compound; symmetry; case; theory; remark; result; lab value
LiSc2NbO6 (lithium scandium niobium oxide); R3, rhombohedral; -; MACE-MPA-0 (machine-learned potential); -; bulk modulus B 92 GPa; -
Ru-Cu-Al compound RuCu3Al3; R3m, rhombohedral; +2% uniaxial deformation along [11-20]; r2SCAN+SOC; -; electronic density of states near the Fermi level (within about 0.2 eV) 0.494 states/eV per atom; -
AgAlSeSO8; C2/m, monoclinic; C2/m atomic arrangement with 100% mixed pairs; BEEF-vdW; doubtful: it includes the strain energy of another functional's geometry; formation energy per atom -1.3 eV atom⁻¹; -
CaSc2FeS6 (calcium scandium iron sulfide); R-3, rhombohedral; -; SCAN; -; "electronic density of states near the Fermi level (within about 0.2 eV) 0.514 states/eV per atom; spin polarization near the Fermi level -97.85 %; maximum site-projected spin moment 1.685 μB"; -
Li5PO5; C2/m, monoclinic; -; hybrid DFT (HSE06); -; formation energy per atom -2.1 eV atom⁻¹; -
Hf3Zr2In3; Immm; -; MACE-MPA-0 (machine-learned potential); -; cell volume per atom 22 Å3/atom; -
VRuCoCd; P4mm; -; PET-OMat-S (machine-learned potential); -; formation energy per atom 0.0 eV atom⁻¹; -
Sr2SnTe3 (strontium tin telluride); P-3m1, trigonal; -; hybrid DFT (HSE06); -; cell volume per atom 36 Å3/atom; -
YBa2Ag3O6 (yttrium barium silver oxide); P4/mmm, tetragonal; -; MS2; -; electronic density of states near the Fermi level (within about 0.4 eV) 0.109 states/eV per atom; -
Ti3Ni3GeSi2; Imm2; -; RPA@r2SCAN; -; formation energy per atom -0.7 eV atom⁻¹; -
WV2Ge2Si4; C2/m, monoclinic; -; DFT (r2SCAN); -; cell volume per atom 13 Å3/atom; -
Sr-Ca-Ni-Sn compound SrCaNi8Sn4; I422, tetragonal; +1.6% isotropic strain within the (110) plane; DFT-PBEsol; -; "electronic density of states near the Fermi level (within about 0.4 eV) 0.721 states/eV per atom; E_strain 3.242 meV per atom; average of the two in-plane principal stresses (tension taken as positive) 2.046 GPa"; -
PoCl2; Fm-3m, cubic; -; DFT (r2SCAN); -; "ρ 5.356 g/cm³; avg. NN distance rNN 3.043 Å; a-axis length 7.028 Å; minimum pair distance r_min around Po sites 3.043 Å"; PoCl2 (orthorhombic, Pmmm): density 6.5 g/cm³ (calculated from X-ray cell)
Ti-Co-Ni-Al compound Ti2Co5NiAl4; I4/mmm, tetragonal; +1% uniaxial deformation along [001]; SevenNet-0 (machine-learned potential); -; cell volume per atom 12 Å3/atom; -
C2N4O4Te3; C2/c, monoclinic; -; HSE06+D3; -; theoretical lowest direct band-gap energy E_dir 1.339 eV; -
TiIr4Cu; F-43m; -; MACE-MPA-0 (machine-learned potential); -; "Hill shear modulus 60.20 GPa; polycrystalline Young's modulus (Hill) 165.7 GPa; elastic tensor component C11 268.6 GPa; elastic tensor component C12 200.6 GPa; elastic tensor component C44 88.21 GPa; νH 0.376"; -
NpF3 (neptunium fluoride); P63/m, hexagonal; -; r2SCAN+SOC; -; "maximum site-projected spin moment 3.848 μB; magnitude of the largest atomic orbital magnetic moment 1.077 μB"; -
SrAl2SnO6 (strontium aluminum tin oxide); R32, rhombohedral; -; SevenNet-l3i5 (machine-learned potential); -; cell volume per atom 11 Å3/atom; -
Ta3MoSe8 (tantalum molybdenum selenide); Imm2, orthorhombic; -1% uniaxial deformation along [100]; r2SCAN+D3(BJ); -; "longest center-to-vertex distance in the Mo coordination polyhedron 2.558 Å; average Poisson strain 0.197 %"; -
Au5Cd; P-62m; on the lattice of Au5Zn; DFT (r2SCAN); -; "avg. NN distance rNN 2.873 Å; average of the 12 shortest interatomic distances from the Cd site 2.889 Å"; -
Hf2Sn3S2Se8; P3m1, trigonal; +4.5% biaxial strain parallel to (0001), zero out-of-plane strain; HSE06+D3; -; "theoretical lowest direct band-gap energy E_dir 1.663 eV; average of the two in-plane principal stresses (tension taken as positive) 5.367 GPa"; -
KGaSnS4 (potassium gallium tin sulfide); I-4, tetragonal; -; DFT (r2SCAN); -; CBM effective mass 0.50 m_0; -
Ni-Ag-Au-In compound NiAgAu2In2; P3m1, trigonal; -; rMS-RPBEl; -; electronic density of states near the Fermi level (within about 0.2 eV) 0.293 states/eV per atom; -
ordered Mg0.75Cd0.25S; P-43m, cubic; -; G0W0+BSE; -; "R at 589 nm 13.80 %; index of refraction n for 589 nm light 2.182"; -